DFT results

Within r2SCAN, cubic calcium hydride fluoride (F-43m, cubic) is found to have a ρ of 2.50 g/cm^3, an energy above the convex hull of competing phases of 24 meV atom⁻¹ and a cohesive energy E_c of 4.20 eV/atom.
tetragonal strontium thiogallate (I-4, tetragonal) was studied in r2SCAN, where its ρ equals 3.45 g/cm^3 and its cohesive energy E_c equals 4.08 eV/atom.
Within r2SCAN, cubic ScRh3B (Pm-3m, cubic) is found to have a ρ of 8.84 g/cm^3, an energy above the convex hull of competing phases of -30 meV atom⁻¹, a cohesive energy E_c of 6.11 eV/atom and a Fermi-level density of states of 0.68 per eV per atom.
hexagonal Ba2PdGe3 (P6/mmm, hexagonal) was studied in r2SCAN, where its ρ equals 6.10 g/cm^3, its energy above the convex hull of competing phases equals -14 meV atom⁻¹, its cohesive energy E_c equals 4.04 eV/atom and its Fermi-level density of states equals 0.52 per eV per atom.
triclinic NaCaIBr2 (P-1, triclinic) was studied in r2SCAN+rVV10, where its ρ equals 3.52 g/cm^3, its energy above the convex hull of competing phases equals 17 meV atom⁻¹ and its cohesive energy E_c equals 3.50 eV/atom.
hexagonal Ba3AcGaSi7 (P-6m2, hexagonal) was studied in r2SCAN, where its ρ equals 5.02 g/cm^3, its energy above the convex hull of competing phases equals 55 meV atom⁻¹, its cohesive energy E_c equals 4.23 eV/atom and its Fermi-level density of states equals 0.52 per eV per atom.
Within r2SCAN, ZrCu2P2 (P-3m1) is found to have a ρ of 6.04 g/cm^3, a cohesive energy E_c of 4.83 eV/atom and a Fermi-level density of states of 0.113 per eV per atom.
rhombohedral CaSn3As4 (R-3m, rhombohedral) was studied in r2SCAN+rVV10, where its ρ equals 6.06 g/cm^3, its cohesive energy E_c equals 3.50 eV/atom and its Fermi-level density of states equals 0.18 per eV per atom.
orthorhombic K2Li(SCN)3 (Pna21, orthorhombic) was studied in r2SCAN, where its ρ equals 1.76 g/cm^3, its energy above the convex hull of competing phases equals 59 meV atom⁻¹ and its cohesive energy E_c equals 4.63 eV/atom.
rhombohedral BiAuTe3 (R3m, rhombohedral) was studied in optB86b-vdW, where its ρ equals 8.98 g/cm^3, its energy above the convex hull of competing phases equals 68 meV atom⁻¹ and its Fermi-level density of states equals 0.66 per eV per atom.
monoclinic vanadium pentoxide (Cc, monoclinic) was studied in r2SCAN, where its ρ equals 3.20 g/cm^3, its energy above the convex hull of competing phases equals 13 meV atom⁻¹ and its cohesive energy E_c equals 5.83 eV/atom. When V2O5 (Pmmn) is measured, the density is 3.35 g/cm³ (298 K). When V2O5 (orthorhombic, Pmmn) is measured, the cohesive energy is 3802 kJ/mol (atomization energy at 0 K).
monoclinic LiCa2IO6 (P21/c, monoclinic) (treated as non-magnetic) was studied in r2SCAN, where its ρ equals 4.39 g/cm^3 and its cohesive energy E_c equals 4.42 eV/atom.
Within vdW-DF-cx, CdI2-type palladium ditelluride is found to have a ρ of 8.29 g/cm^3, an energy above the convex hull of competing phases of -45 meV atom⁻¹ and a Fermi-level density of states of 0.50 per eV per atom. In experiments on PdTe2 (P-3m1), the density is 8.33 g/cm³ (Cd(OH)2 (C6) type, single crystal, pycnometry).
Within r2SCAN+rVV10, CsTlTe2 (I-4m2) is found to have a ρ of 6.04 g/cm^3, an energy above the convex hull of competing phases of 59 meV atom⁻¹ and a cohesive energy E_c of 2.68 eV/atom.
Within r2SCAN, orthorhombic SrAg2Tl (Cmcm, orthorhombic) is found to have a ρ of 8.26 g/cm^3, a cohesive energy E_c of 2.62 eV/atom and a Fermi-level density of states of 0.489 per eV per atom.
Within r2SCAN, NaYCu2P2 (P-3m1) is found to have a ρ of 4.65 g/cm^3, an energy above the convex hull of competing phases of -17 meV atom⁻¹, a cohesive energy E_c of 4.15 eV/atom and a Fermi-level density of states of 0.12 per eV per atom.
Within r2SCAN+rVV10, rhombohedral chromium silicon telluride (R-3, rhombohedral) is found to have a ρ of 5.51 g/cm^3, an energy above the convex hull of competing phases of -62 meV atom⁻¹ and a cohesive energy E_c of 3.54 eV/atom. In the lab, it shows a density of 5.621 g/cm³ (hexagonal, calculated from X-ray cell).
SrSn2GeSe4 (Cmmm) was studied in r2SCAN+rVV10, where its ρ equals 5.56 g/cm^3, its energy above the convex hull of competing phases equals 97 meV atom⁻¹, its cohesive energy E_c equals 3.78 eV/atom and its Fermi-level density of states equals 0.00 per eV per atom.
Within r2SCAN+rVV10, monoclinic Hg2BO3 (C2/m, monoclinic) is found to have a ρ of 8.29 g/cm^3, an energy above the convex hull of competing phases of 118 meV atom⁻¹ and a cohesive energy E_c of 3.93 eV/atom.
orthorhombic NaPdGa (Pnma, orthorhombic) was studied in r2SCAN, where its ρ equals 5.89 g/cm^3, its energy above the convex hull of competing phases equals 31 meV atom⁻¹, its cohesive energy E_c equals 3.10 eV/atom and its Fermi-level density of states equals 0.33 per eV per atom.
tetragonal ThPd2Si2 (I4/mmm, tetragonal) was studied in PBEsol, where its ρ equals 9.53 g/cm^3 and its Fermi-level density of states equals 0.45 per eV per atom.
triclinic KCl3·2H2O (P-1, triclinic) was studied in r2SCAN, where its ρ equals 1.84 g/cm^3, its energy above the convex hull of competing phases equals 33 meV atom⁻¹ and its cohesive energy E_c equals 3.05 eV/atom.
Within r2SCAN, monoclinic SrGeTeS (P21/m, monoclinic) is found to have a ρ of 4.73 g/cm^3 and a cohesive energy E_c of 3.92 eV/atom.
Within r2SCAN, pyrite-type rhodium dioxide is found to have a ρ of 7.89 g/cm^3, an energy above the convex hull of competing phases of 56 meV atom⁻¹, a cohesive energy E_c of 4.61 eV/atom and a Fermi-level density of states of 0.33 per eV per atom. When RhO2 (P42/mnm) is measured, the density is 7.19 g/cm³.